Cu$_3$Pt$_2$ (Pm, No. 6), neutral antisite copper on the platinum sublattice (site 1 of 4), 30-site supercell, μ_Cu at the Cu-rich limit | r²SCAN+SOC (remark: doubtful: it includes the strain energy of another functional's geometry) | formation energy: -0.17 eV
Hf$_2$NbO$_8$Ta (Cmm2, No. 35), neutral oxygen vacancy (site 3 of 4), supercell size: 24 atoms, reference: pure elements | SCAN+rVV10 (remark: doubtful: it includes the strain energy of another functional's geometry) | formation energy: 6.58 eV
Mg$_2$Sr$_3$ (P4/mmm, No. 123), neutral strontium vacancy (site 3 of 4), 40-site supercell, μ_Mg at the Mg-rich limit | DFT-r2SCAN | formation energy: 1.56 eV
GeSn$_2$Te$_4$ (P$\bar{1}$, No. 2), neutral germanium vacancy, supercell size: 35 atoms, reference: pure elements | DFT-PBEsol | formation energy: 0.42 eV
CuInSc (P6$_3$/mmc, No. 194), neutral copper vacancy, supercell size: 36 atoms, reference: pure elements | BEEF-vdW (remark: doubtful: it includes the strain energy of another functional's geometry) | formation energy: 0.91 eV
Ge$_3$Ni$_5$ (P6$_3$/mcm, No. 193), neutral nickel vacancy (8-fold site), 32-site supercell, μ_Ni at the Ni-rich limit | AM05 (remark: doubtful: it includes the strain energy of another functional's geometry) | formation energy: 0.66 eV
Sc6GeAs2Te3 (P-1), neutral Te-on-Sc antisite (next to 1 As, 2 Ge and 3 Te), 36-atom cell, from the pure elements | PET-OMat-S (machine-learned potential) | formation energy: 3.17 eV
HgZn7S8 (Cm), neutral Hg-on-Zn antisite (site 1 of 7), 32-atom cell, from the pure elements | r²SCAN+D3(BJ)-ATM+SOC (remark: doubtful: it includes the strain energy of another functional's geometry) | formation energy: 1.53 eV
CuMoTi (P4/nmm, No. 129), neutral antisite molybdenum on the copper sublattice, supercell size: 24 atoms, reference: pure elements | DFT (LDA) (remark: doubtful: it includes the strain energy of another functional's geometry) | formation energy: 0.91 eV
GeSi$_{15}$ (Amm2, No. 38), neutral silicon self-interstitial, 32-site supercell, μ_Si at the Si-rich limit | DFT-PBEsol | formation energy: 3.18 eV
CdHgSSe (Pmn2$_1$, No. 31), neutral antisite mercury on the cadmium sublattice, supercell size: 32 atoms, reference: pure elements | r²SCAN+D3(BJ)-ATM (remark: doubtful: it includes the strain energy of another functional's geometry) | formation energy: 1.05 eV
Bi$_3$S$_2$SbTe$_4$ (P1, No. 1), neutral hydrogen interstitial defect, supercell size: 30 atoms, reference: pure elements | HSE06+D3(BJ) (remark: doubtful: it includes the strain energy of another functional's geometry) | formation energy: 0.68 eV
In$_2$SSe$_3$Zn (P1, No. 1), neutral antisite selenium on the sulfur sublattice, supercell size: 35 atoms, reference: pure elements | SOGGA (remark: doubtful: it includes the strain energy of another functional's geometry) | formation energy: 0.08 eV
Mg2LaAg (F-43m), neutral Ag vacancy, 64-atom cell, from the pure elements | DFT-HSE06 (remark: doubtful: it includes the strain energy of another functional's geometry) | formation energy: 1.42 eV
Ag4Sn3Se8 (R-3m), neutral Ag-on-Sn antisite, 30-atom cell, from the pure elements | DFT (LDA) (remark: doubtful: it includes the strain energy of another functional's geometry) | formation energy: 1.04 eV
InRu$_3$V$_2$ (P4/mmm, No. 123), neutral antisite indium on the vanadium sublattice, supercell size: 24 atoms, reference: pure elements | DFT-r2SCAN (remark: doubtful: it includes the strain energy of another functional's geometry) | formation energy: 1.19 eV
AgAl$_3$Cu$_4$ (Pmma, No. 51), neutral antisite aluminum on the silver sublattice, supercell size: 32 atoms, reference: pure elements | DFT-PBEsol | formation energy: -0.28 eV
CaS$_4$Sn$_2$ (Ama2, No. 40), neutral antisite tin on the sulfur sublattice (4-fold site), supercell size: 28 atoms, reference: pure elements | r²SCAN+SOC | formation energy: 2.53 eV
Si$_4$Sn$_3$ (C2/m, No. 12), neutral tin vacancy (site 3 of 3), 42-site supercell, μ_Sn at the Sn-rich limit | MS-PBEl (remark: doubtful: it includes the strain energy of another functional's geometry) | formation energy: 3.59 eV
CdS$_3$SeZn$_3$ (Cm, No. 8), neutral oxygen interstitial defect, supercell size: 32 atoms, reference: pure elements | DFT (LDA) (remark: doubtful: it includes the strain energy of another functional's geometry) | formation energy: -0.45 eV
LaRu$_2$Sb$_2$ (P4/nmm, No. 129), neutral lanthanum vacancy, supercell size: 30 atoms, reference: pure elements | DFT-PBEsol | formation energy: 4.55 eV
SrN6 (Fddd), neutral N vacancy (3-fold site), 56-atom cell, N-rich | DFT-r2SCAN | formation energy: 0.68 eV
OSeTe (P2$_1$/m, No. 11), neutral oxygen vacancy, supercell size: 24 atoms, reference: pure elements | rVV10 (remark: doubtful: the cell's symmetry or starting geometry may have kept it from a lower structure) | formation energy: 2.09 eV
Zr6CI12 (R-3), neutral H interstitial, 38-atom cell, from the pure elements | DFT-r2SCAN | formation energy: 0.26 eV